{"formula": "SrVO2(PO4)", "sg": "P21/c", "xc": "r2SCAN", "specific heat capacity at constant volume c_V (T = 298 K) [J/(g K)]": 0.577}
{"formula": "CuPSe4", "sg": "C2/c", "case": "electrons", "xc": "HSE06 + SOC", "Seebeck coefficient (1e+18 cm⁻³ doping, 300 K) [uV/K]": -606, "Seebeck coefficient (1e+19 cm⁻³ doping, 300 K) [uV/K]": -410, "Seebeck coefficient (1e+20 cm⁻³ doping, 300 K) [uV/K]": -228, "Seebeck coefficient (1e+21 cm⁻³ doping, 300 K) [uV/K]": -72}
{"formula": "Na2LiAlF6", "sg": "P21/c", "xc": "r2SCAN", "wavenumber of the highest-lying longitudinal polar phonon [cm⁻¹]": 699}
{"formula": "Mg2ZnCrN4", "sg": "I-42m", "case": "holes", "xc": "r2SCAN + SOC", "remark": "The undoped crystal's own electrons and holes change the coefficient by 10 μV/K or more up to 10¹⁹ per cm³ at 900 K, and the second set's often at heavier doping and lower temperature too. Those values hang on the gap, and on giving electrons and holes the same relaxation time. r2SCAN usually makes a gap too narrow. HSE06 gives these bands a gap of 1.91 eV", "highest power factor normalised by the relaxation time at 300 K [×10¹⁰ W/(m K² s)]": 31, "highest power factor normalised by the relaxation time at 600 K [×10¹⁰ W/(m K² s)]": 59, "highest power factor normalised by the relaxation time at 900 K [×10¹⁰ W/(m K² s)]": 73}